{"compound": "Ti2AsTe2", "space_group": "R-3m", "method": "r²SCAN", "logarithmic moment ω_log of the Eliashberg spectral function at the r2SCAN level [meV]": 18.7, "electron–phonon coupling constant times mean square phonon energy in r2SCAN [meV²]": 153}
{"compound": "GaTi2N", "space_group": "P6_3/mmc", "method": "r²SCAN", "logarithmic moment ω_log of the Eliashberg spectral function at the r2SCAN level [meV]": 28.2, "electron–phonon coupling constant times mean square phonon energy in r2SCAN [meV²]": 414}
{"compound": "W2CoB2", "space_group": "Immm", "method": "r²SCAN", "logarithmic moment ω_log of the Eliashberg spectral function at the r2SCAN level [meV]": 29.1, "r2SCAN London penetration depth λL in the clean limit [nm]": 51, "coherence length ξ of the defect-free superconductor calculated with the r2SCAN functional [nm]": 3579, "electron–phonon coupling constant times mean square phonon energy in r2SCAN [meV²]": 540}
{"compound": "MoZrN", "space_group": "P4/nmm", "method": "r²SCAN", "logarithmic moment ω_log of the Eliashberg spectral function at the r2SCAN level [meV]": 28.2, "r2SCAN London penetration depth λL in the clean limit [nm]": 48, "coherence length ξ of the defect-free superconductor calculated with the r2SCAN functional [nm]": 329, "Fermi-surface variation of the superconducting energy gap Δ calculated with r2SCAN [%]": 75, "electron–phonon coupling constant times mean square phonon energy in r2SCAN [meV²]": 613}